Computed values

With DD-r2SCAN, we obtain for an As dopant on an O site in wurtzite ZnO (P6₃mc, No. 186) (net spin moment: 2 μB for charge +1, 1 μB for charge 0) a (0/+1) CTL above the VBM of 1.76 eV and a (0/+1) CTL below the CBM of 1.59 eV. With DFT-r2SCAN, we obtain for a Hf dopant on an Al site paired with a Zn dopant on an Al site in alpha-Al₂O₃ (lowest-energy structure taken separately for each charge) (remark: not checked against measurements) a (0/+1) CTL above the VBM of 0.17 eV, a shift per unit pressure of the (+1/0) defect level measured from the valence band edge, E_T − E_V of 4 meV/GPa and a d[E_C − ε(+1/0)]/dP of 46 meV/GPa.